Calculated properties

| compound | symmetry | system | functional | result |
|---|---|---|---|---|
| HfSnS₂Te₂ | P3m1 | neutral Te on the S site (next to 3 Hf), 24-atom supercell | optB88-vdW | DOS near EF (about ±0.4 eV) 0.297 states/eV per atom |
| HfZrCN | P4mm | - | DFT (PBEsol) | DOS near EF (about ±0.4 eV) 0.238 states/eV per atom |
| HfPd6Al | P4/mmm | - | r2SCAN+SOC | DOS near EF (about ±0.4 eV) 0.412 states/eV per atom |
| Mo2NbVSe8 | Pmm2 | - | rev-vdW-DF2 | DOS near EF (about ±0.4 eV) 0.594 states/eV per atom; largest local spin magnetic moment μ_spin 0.000 μ_B |
| Sc-Au-Ga compound Sc₃Au₂Ga₄ | C2/m | substitutional Si on the Ga site (next to 1 Au and 2 Ga), 1/16 substitution | r2SCAN meta-GGA | DOS near EF (about ±0.4 eV) 0.430 states/eV per atom |
| La2PdCu3Ge4 | P-4m2 | neutral Cu-on-La antisite, 30-atom cell | r2SCAN+SOC | DOS near EF (about ±0.4 eV) 0.426 states/eV per atom |
| ZrPt₂Se₄Te₂ | P3m1 | substitutional Ta on the Zr site, 1/4 substitution | rVV10 | DOS near EF (about ±0.4 eV) 0.365 states/eV per atom |
| niobium(III) nitride | P-62m | - | mBEEF | DOS near EF (about ±0.4 eV) 0.146 states/eV per atom |